{"formula": "diamond cubic Si", "case": "complex formed by the F interstitial and a substitutional Sn dopant (Fᵢ–Sn_Si), charge 0, spin 1/2, about Cs symmetry, nucleus: Si with 4 Si at 2.33 to 2.36 Å, 5.44 Å from the atom with the most spin", "xc": "DD-PBE0 on HSE06 geometries", "remark": "this charge is never the stable one; probably depends on the cell's size; the isotropic part lacks core polarization", "isotropic hyperfine interaction with the ²⁹Si nucleus [MHz]": -31.1, "A_dip(²⁹Si) (A∥ = A_iso + 2A_dip) [MHz]": -1.36}
{"formula": "gas-phase DEA reaction TaCl₄I + e⁻ → TaCl₄ + I⁻", "xc": "r2SCAN-D4//ωB97X-D3(BJ)", "remark": "not checked against measurements", "minimum energy thermochemically required for the reaction at 0 K [eV]": -0.73}
{"formula": "isolated neutral Mg–W atom pair", "case": "state: lowest found, energy reference: free atoms", "xc": "scalar-relativistic PBE0", "remark": "not checked against measurements", "interatomic potential energy U(r) at r = 0.6 Å [eV]": 701.4, "interatomic potential energy U(r) at r = 0.7 Å [eV]": 407.9, "interatomic potential energy U(r) at r = 0.8 Å [eV]": 254.0}
{"formula": "zincblende GaP", "case": "P vacancy (V_P), spin-1/2 defect with charge +2 in a roughly C_3v configuration", "xc": "DD-PBE0 on HSE06 geometries", "remark": "this charge is never the stable one", "total spin-up minus spin-down population of the Ga atoms [electrons]": 0.76, "total spin-up minus spin-down population of the P atoms [electrons]": 0.24}
{"formula": "solution-phase reaction Si(NH₂)(OSiH₃)₃ + H₃PO₄ → Si(NH₂)(OSiH₃)₂(OP(O)(OH)₂) + SiH₃(OH) (solvent: water)", "case": "purely implicit solvation in pure water, undissociated molecules at 1 M", "xc": "PBE0-D3(BJ)/SMD//B3LYP-D4", "remark": "checked against only a few measurements", "Gibbs free energy change for the reaction at 25 °C [kJ mol⁻¹]": -4.2}
{"formula": "gas-phase dissociative ionization e⁻ + dmap → CH2NMe2⁺ + MeCHO + 2 e⁻", "case": "parent molecule: 1-dimethylamino-2-propoxyl radical", "xc": "PBE0-D3(BJ)//ωB97X-D3(BJ)", "remark": "not checked against measurements", "minimum energy thermochemically required for the reaction at 0 K [eV]": 5.76}
{"formula": "model 3 of the SiO₂/Si(001) interface", "case": "Si atom (bonded to 1 Cl at 2.07 Å and 3 Si at 2.30 to 2.37 Å; bonded to the added Cl; 0.9 Å into the Si from the interface) at a Si dangling bond (backed by three Si, a centre of the Pb family) with added Cl (charge 0; 0.2 Å into the Si from the interface) in a stack", "xc": "r2SCAN ΔSCF on HSE06 geometries", "remark": "atoms' shifts narrowly missed their lab check; one small model of the interface; the frozen core made Si's shifts 12% too large in test molecules", "Si 2p binding energy shift with respect to the same atom without the defect [eV]": 0.69}
{"formula": "RhCl₃(ads) → RhCl₂(ads) + Cl(ads) on Si-terminated RhSi(011) (MnP type, axes b < a < c)", "xc": "rev-vdW-DF2", "remark": "the barrier may be too low, as DFT didn't follow the whole path; it probably has a faster way to split", "Rh-Cl bond length in the transition state (breaking bond) [Å]": 4.15, "abs(ν_imag) at the TS, rigid slab [cm^-1]": 61, "net adsorbate charge at the transition state from Bader analysis [e]": -1.47, "ZPE correction to the forward barrier [eV]": -0.01}
{"formula": "Ce-doped Pca21 HfO₂, 12.5% of cation sites, with (100)-layered dopants occupying adjacent cation planes in sequence", "case": "unstressed, Hf₂₈Ce₄O₆₄ simulation cell, uniform polarization switching through a tetragonal intermediate structure", "xc": "r2SCAN+rVV10", "remark": "this method missed its lab check; the tetragonal structure is no minimum here, so the path may pass by others; real films switch at far lower fields", "Ec (intrinsic, max. path slope, forward) [MV/cm]": 14.4, "ideal coercive field from the steepest point of the switching energy profile, backward [MV/cm]": 14.7}
{"formula": "hydroxylated ZrO₂(1̄11) in the monoclinic phase, with 4.5 bridging OH/nm²", "case": "reaction O-[C4H12NSi]* + MoO2Cl2 → O-MoOCl2(O[C4H12NSi])* at a full inhibitor layer of bis(dimethylamino)dimethylsilane (bound by SiMe2(NMe2)2 + H* → SiC4H12N* + C2H7N; 2.3 per nm²), slab cell with a surface area of 1.33 nm²", "xc": "HSE06-D3(BJ)//r2SCAN+rVV10", "remark": "not checked against measurements; the reference layer relaxed to a lower form; the top may be a constrained point on the way into the layer", "ETS relative to the separated reactants [eV]": 1.13}
{"formula": "pristine W(110)", "case": "reaction HfCp(NMe2)3 → Hf(C5H5)(NMe2)2* + NMe2* (HfCp(NMe2)3 = (cyclopentadienyl)tris(dimethylamido)hafnium) at a full inhibitor layer of octylphosphonic acid (bound by OctPO3H2 → PC8H18O3* + ½ H2; 5.4 per nm²), slab cell with a surface area of 1.48 nm²", "xc": "optB88-vdW//r2SCAN+rVV10", "remark": "not checked against measurements; a structure isn't fully relaxed; a surface atom is drawn up, over an unknown barrier; from a constrained structure, not a true saddle; its electronic state is in doubt", "ETS relative to the separated reactants [eV]": 12.99, "activation energy from the adsorbed state [eV]": 13.81, "transition-state destabilization by the inhibitor (positive if raised), inhibited minus uninhibited surface at their respective best sites [eV]": 15.23}
{"formula": "gas-phase oxidative addition Rh(hfac)(CO)2 + SiH4 → RhH(SiH3)(hfac)(CO)2", "case": "hfac: hexafluoroacetylacetonate", "xc": "PW6B95-D3(BJ)//ωB97X-D3(BJ)", "remark": "the same calculation in ωB97M-V missed its lab check on transition metals' reaction enthalpies", "molar reaction enthalpy ΔrH at T = 298 K [kJ mol⁻¹]": 10.5}
{"formula": "an adlayer of SiH on Ir(211)", "case": "1.09 nm² cell", "xc": "r2SCAN+rVV10//rev-vdW-DF2", "mean reaction energy per adsorbate for forming the adlayer from SiH₄(g) and H₂(g), at 0.9 nm⁻² [eV]": -3.22, "mean reaction energy per adsorbate for forming the adlayer from SiH₄(g) and H₂(g), at 3.7 nm⁻² [eV]": -3.02, "mean reaction energy per adsorbate for forming the adlayer from SiH₄(g) and H₂(g), at 5.5 nm⁻² [eV]": -2.71, "mean reaction energy per adsorbate for forming the adlayer from SiH₄(g) and H₂(g), at 7.3 nm⁻² [eV]": -2.50, "mean reaction energy per adsorbate for forming the adlayer from SiH₄(g) and H₂(g), at 9.1 nm⁻² [eV]": -2.31, "mean reaction energy per adsorbate for forming the adlayer from SiH₄(g) and H₂(g), at 11.0 nm⁻² [eV]": -2.13}
{"formula": "OH-terminated amorphous SiO₂ (4.1 OH nm⁻²)", "case": "bis(ethylcyclopentadienyl)ruthenium adsorbed on a full inhibitor layer of bis(dimethylamino)dimethylsilane (bound by SiMe2(NMe2)2 + H* → SiC4H12N* + C2H7N; 2.1 per nm²), slab cell with a surface area of 1.45 nm²", "xc": "transition-state theory on rev-vdW-DF2//r2SCAN+rVV10", "remark": "not checked against measurements; one patch of a glass that a learned potential made; the slab has a lower form; with estimated vibrations", "Arrhenius activation energy for molecular desorption (250 °C) [eV]": 0.64, "decadic logarithm of the molecular desorption rate constant in s⁻¹ at 150 °C": 10.6, "decadic logarithm of the molecular desorption rate constant in s⁻¹ at 250 °C": 12.1, "decadic logarithm of the molecular desorption rate constant in s⁻¹ at 350 °C": 13.1}
{"formula": "gas-phase reaction Mo(CH2CHCH2)4 → Mo(CH2CHCH2)2(CH2CHCH) + CH3CHCH2", "xc": "optB88-vdW//PBE0-D3(BJ)", "remark": "not checked against measurements", "enthalpy change for the reaction at 298 K [kJ mol⁻¹]": 143.5}
{"formula": "bcc Mo(001)/O/bcc Mo(001) junction with 28.5 O atoms per nm²", "case": "layers listed bottom to top, close-packed directions aligned", "xc": "r²SCAN", "remark": "an idealized interface; a lower structure may exist", "mean net atomic charge of interlayer O (Bader analysis) [e]": -1.15, "nearest-neighbour O–Mo spacing (minimum) [Å]": 1.97}
{"formula": "clean 2×1 reconstruction of Si(001), using a four-dimer slab cell", "case": "neutral Ga atom on Si's site, lateral cell area of 1.18 nm²", "xc": "HSE06-D3(BJ)//r2SCAN+rVV10", "remark": "r2SCAN+rVV10 missed its lab check; may include the trapping of the dopant's carrier", "layer-9-to-top-layer segregation energy, negative values favour segregation [eV]": -1.37, "segregation energy from layer 9 to layer 2, negative if favorable [eV]": -0.72, "segregation energy from layer 9 to layer 3 (between dimer rows), negative if favorable [eV]": -0.58, "segregation energy from the ninth to the third atomic layer (under a dimer row), negative if favourable [eV]": -0.70, "ΔE_seg (L9 → L4, trough site between dimer rows), <0 favourable [eV]": -0.39, "segregation energy from the ninth to the fourth atomic layer (under a dimer row), negative if favourable [eV]": -0.33}
{"formula": "Al adatom on single-layer 1T-PtSe₂", "case": "no chemical reaction with the support", "xc": "HSE06+D3(BJ)//r2SCAN+rVV10", "remark": "the same calculation in r2SCAN+rVV10 missed its lab check", "E_bind vs. free atom (> 0 if bound) [eV]": 1.95}
{"formula": "the gas-phase reaction Zr(iPr)Cl3 → ZrCl3 + iPr", "xc": "ωB97M(2)//PBE0-D3(BJ)", "remark": "not checked against measurements", "bond dissociation enthalpy at 298 K [kJ mol⁻¹]": 263.1}
{"formula": "the reaction cyclo[CH(SiCl)CHCHCHCH]* → (Cp)* + SiCl* on Si-terminated hexagonal MoSi2(10-11)", "xc": "rev-vdW-DF2", "remark": "this method missed its lab check", "Ea from the adsorbed reactant [eV]": 0.94}
{"formula": "zinc-blende InAs", "sg": "F-43m", "case": "interstitial Mo", "xc": "HSE", "remark": "a lower state may be missing; spin-orbit coupling matters here, and is left out; less sure for a partly filled d or f shell; a charge may not be stable; this method missed its lab check", "E(3+/2+) - E_VBM [eV]": 0.06, "E_CBM - E(3+/2+) [eV]": 0.37, "E(2+/+) - E_VBM [eV]": 0.23, "E_CBM - E(2+/+) [eV]": 0.19}
{"formula": "amorphous InGaZnO4 (cooled at 270 K/ps)", "case": "Ga atom (bonded to 4 O; 3.45 Å from the defect) at an O vacancy (charge 0; the missing O was bonded to 1 In, 1 Ga and 2 Zn; nearest metals In at 1.6 Å, Zn at 1.8 Å, Ga at 2.3 Å, Zn at 2.8 Å and Ga at 3.4 Å)", "xc": "LAK on r2SCAN geometries", "remark": "such values missed their lab check; a learned potential made the glass", "nuclear quadrupole coupling constant C_Q of ⁷¹Ga [MHz]": 13.6}
{"formula": "defect complex V_O + 2 F near the heterointerface of an amorphous Al₂O₃ film on amorphous InGaZnO₄", "case": "0.7 Å deep in a-InGaZnO₄, measured from interface 2", "xc": "HISS", "remark": "one site in one model; shallow levels aren't counted", "equilibrium charge state for EF = E_VBM of a-InGaZnO₄ [e]": 2, "equilibrium charge state at EF = EC in a-InGaZnO₄ [e]": 0.00}
{"formula": "V_O near the a-SiO₂/a-InGaZnO₄ interface", "case": "6.3 Å into the amorphous InGaZnO4 from interface 2, total charge 0, reaction: the O vacancy + H2 → 2 H on its cations", "xc": "HSE", "remark": "one path at one site in one model; an end point may not be fully relaxed; the products have a lower arrangement; not checked against measurements", "energy of the reaction-path end point relative to the neutral site and H₂ at infinite separation [eV]": 0.53}
{"formula": "polar orthorhombic ZrO₂ (space group 29) with cation-site Al at 6.25% and compensating O vacancies on 1.56% of the O sublattice", "case": "(111) thin film under -1% biaxial strain, one quasirandom Zr₃₀Al₂O₆₃ supercell", "xc": "r2SCAN+rVV10", "remark": "not checked against measurements; the polar phase is strongly distorted", "mean static dielectric constant at fixed strain": 32.7, "static dielectric constant perpendicular to the film plane at constant strain": 32.9, "orientationally averaged ε∞": 4.93, "static k value along the long a-axis at fixed strain": 20.6, "κ along b (static, fixed strain)": 28.3, "static dielectric tensor component ε33 at fixed strain, with 3 along the polar axis c": 49.3}
{"formula": "aqueous Ga–As oxidation reaction between Br₂ and the Ga(OH)₂(H₂O)–AsH₂ molecular cluster model of GaAs", "case": "3 additional explicit water molecules, 1 M etchant, stepwise oxidation", "xc": "ωB97M-V/SMD//B3LYP-D4", "remark": "this method missed its lab check; the change with temperature is unreliable; rough, as its top isn't a saddle; the metal has fewer neighbors than in many solids, so may react far more easily than its film; the metal may hold too few waters; ωB97M-V's barriers on metals are below measured ones", "Gibbs free energy barrier at 80 °C (largest rise from the reactants or any preceding minimum) [kJ mol⁻¹]": 25.8, "per-bond log10 TST rate (rate in s⁻¹) for 1 M etchant at T = 80 °C": 9.0}
{"formula": "amorphous Si3N4 with 4.3 NH2 and 4.3 NH per nm²", "case": "reaction [C6H4N3]* + Ru(EtCp)2 → EtCp* + [C6H4N3]Ru(EtCp) (Ru(EtCp)2 = bis(ethylcyclopentadienyl)ruthenium) at a full inhibitor layer of benzotriazole (bound by benzotriazole + NH2* → C6H4N3* + NH3; 3.4 per nm²), 1.16 nm² cell, gas at 10 Pa", "xc": "transition-state theory on optB88-vdW//r2SCAN+rVV10", "remark": "not checked against measurements; from a constrained structure, not a true saddle; its edge-sharing tetrahedra may be unusually reactive; one patch of a glass that a learned potential made; the slab has a lower form; with estimated vibrations", "decadic logarithm of the rate coefficient in s⁻¹ for reaction out of the adsorbed state at 250 °C": -67.0}
{"formula": "beta-SiC", "case": "W-for-Si substitution (W_Si), N_defect = 1e20 cm^-3, charge state +2, free-carrier scattering omitted", "xc": "r2SCAN + T-matrix and Boltzmann transport", "remark": "this method missed its lab check on dopants that give free carriers; the defect's scattering is probably a little low", "300 K lattice thermal conductivity with phonon MFPs boundary-limited to 20 nm [W/(m K)]": 28.5, "300 K lattice thermal conductivity with phonon MFPs boundary-limited to 100 nm [W/(m K)]": 57.6, "300 K lattice thermal conductivity with phonon MFPs boundary-limited to 1000 nm [W/(m K)]": 83.8}
{"formula": "isolated neutral Fe–Se atom pair", "case": "state: lowest found, energy reference: free atoms", "xc": "scalar-relativistic CCSD(T)", "remark": "not checked against measurements; less sure, as one determinant describes the pair poorly", "interatomic potential energy U(r) at r = 1 Å [eV]": 102.8}
{"formula": "monoclinic (P21/c) ZrO2 with Lu on 18.8% of the cation sites and compensating vacancies on 4.69% of the O sites", "case": "stress-free, one quasi-random Zr26Lu6O61 cell", "xc": "LDA", "remark": "not checked against measurements; the polar phase is strongly distorted; the monoclinic phase is strongly distorted", "energy above the polar orthorhombic phase (Pca2_1) [meV per formula unit]": -15.9}
{"formula": "CuAl₂", "sg": "I4/mcm", "case": "Sn-for-Cu substitution (Sn_Cu)", "xc": "RPBE", "remark": "not checked against measurements", "defect formation energy relative to the lowest-energy Sn site at the Cu-rich limit where a native defect becomes spontaneous [eV]": 1.77, "defect formation energy relative to the lowest-energy Sn site at the Al-rich limit where a native defect becomes spontaneous [eV]": 0.63, "relative formation energy of Sn (most stable site = 0) at chemical potentials midway between the two limits [eV]": 1.20}
{"formula": "gas-phase reaction HCOOH → H2O + CO", "xc": "ωB97M-V//PBE0-D3(BJ)", "remark": "not checked against measurements", "enthalpy change for the reaction at 298 K [kJ mol⁻¹]": 31.1}